{"formula": "gas-phase dissociative electron attachment e⁻ + Pd(OH)(dmap) → Pd(OH) + dmap⁻", "case": "dmap: 1-dimethylamino-2-propoxo", "xc": "r2SCAN-D4//ωB97X-D3(BJ)", "remark": "not checked against measurements", "0 K thermochemical limit for the reaction [eV]": 1.59}
{"formula": "gas-phase dissociative ionization e⁻ + Co(NH2)(cod) → Co(cod)⁺ + NH2 + 2 e⁻", "case": "cod: 1,5-cyclooctadiene", "xc": "r2SCAN-D4//ωB97X-D3(BJ)", "remark": "not checked against measurements", "0 K thermochemical limit for the reaction [eV]": 8.69}
{"formula": "gas-phase ion-pair formation e⁻ + Se(OiPr)2 → Se(OiPr)⁻ + OiPr⁺ (rearranged) + e⁻", "xc": "B2GP-PLYP-D3(BJ)//ωB97X-D3(BJ)", "remark": "not checked against measurements", "0 K thermochemical limit for the reaction [eV]": 6.32}
{"formula": "gas-phase dissociative electron attachment e⁻ + TeMe(NEt2) → TeMe + NEt2⁻", "xc": "B2GP-PLYP-D3(BJ)//ωB97X-D3(BJ)", "remark": "not checked against measurements", "0 K thermochemical limit for the reaction [eV]": 1.02}
{"formula": "gas-phase dissociative electron attachment e⁻ + Hf(NMe2)3(O2CH) → Hf(NMe2)3⁻ + O2CH", "xc": "B2GP-PLYP-D3(BJ)//ωB97X-D3(BJ)", "remark": "not checked against measurements", "0 K thermochemical limit for the reaction [eV]": 5.95}
{"formula": "gas-phase dissociative ionization e⁻ + Co(CO)2(NO)(py) → Co(CO)2(py) + NO⁺ + 2 e⁻", "case": "py: pyridine", "xc": "B2GP-PLYP-D3(BJ)//ωB97X-D3(BJ)", "remark": "not checked against measurements; spin-contaminated", "0 K thermochemical limit for the reaction [eV]": 11.44}
{"formula": "gas-phase dissociative electron attachment e⁻ + SeH(NEt2) → Se(NEt2)⁻ + H", "xc": "B2GP-PLYP-D3(BJ)//ωB97X-D3(BJ)", "remark": "not checked against measurements", "0 K thermochemical limit for the reaction [eV]": 1.17}
{"formula": "gas-phase ion-pair formation e⁻ + Y(NMe2)3 → Y(NMe2)2⁺ + NMe2⁻ + e⁻", "xc": "r2SCAN-D4//ωB97X-D3(BJ)", "remark": "not checked against measurements", "0 K thermochemical limit for the reaction [eV]": 8.00}
{"formula": "Rh(CO)3 + Cl⁻ channel of DEA to gaseous RhCl(CO)3", "xc": "CCSD(T)//ωB97X-D3(BJ)", "remark": "not checked against measurements", "0 K thermochemical limit for the reaction [eV]": 0.19}
{"formula": "gas-phase dissociative ionization e⁻ + AsMe2(OtBu) → AsMe(OtBu) + CH3⁺ + 2 e⁻", "xc": "CCSD(T)//ωB97X-D3(BJ)", "remark": "not checked against measurements", "0 K thermochemical limit for the reaction [eV]": 12.50}
{"formula": "the gas-phase dissociative electron attachment e⁻ + PdCp(NH2) → PdCp⁻ (rearranged) + NH2", "xc": "CCSD(T)//ωB97X-D3(BJ)", "remark": "not checked against measurements; some of this molecule's thresholds have a large triples correction", "0 K thermochemical limit for the reaction [eV]": 1.12}
{"formula": "the gas-phase dissociative ionization e⁻ + Sb(tBu)Cl2 → Sb(tBu)Cl⁺ + Cl + 2 e⁻", "xc": "CCSD(T)//ωB97X-D3(BJ)", "remark": "not checked against measurements", "0 K thermochemical limit for the reaction [eV]": 11.13}
{"formula": "gas-phase dissociative electron attachment e⁻ + LaCl2(NHtBu) → LaCl(NHtBu) + Cl⁻", "xc": "r2SCAN-D4//ωB97X-D3(BJ)", "remark": "not checked against measurements", "0 K thermochemical limit for the reaction [eV]": 1.71}
{"formula": "the gas-phase dissociative ionization e⁻ + BH2(NiPr2) → BH2⁺ + NiPr2 + 2 e⁻", "xc": "r2SCAN-D4//ωB97X-D3(BJ)", "remark": "not checked against measurements", "0 K thermochemical limit for the reaction [eV]": 13.77}
{"formula": "gas-phase EI fragmentation pathway Fe(CO)3(PF3) + e⁻ → [Fe(CO)2(PF3)]⁺ + CO + 2e⁻", "xc": "B2GP-PLYP-D3(BJ)//ωB97X-D3(BJ)", "remark": "not checked against measurements; a ground state's spin is unsure; spin-contaminated", "0 K thermochemical limit for the reaction [eV]": 9.28}
{"formula": "gas-phase dissociative ionization e⁻ + MnCp(CO)(OH2) → MnCp(CO)⁺ + H2O + 2 e⁻", "xc": "ωB97M-V//ωB97X-D3(BJ)", "remark": "not checked against measurements; a ground state's spin is unsure", "0 K thermochemical limit for the reaction [eV]": 6.40}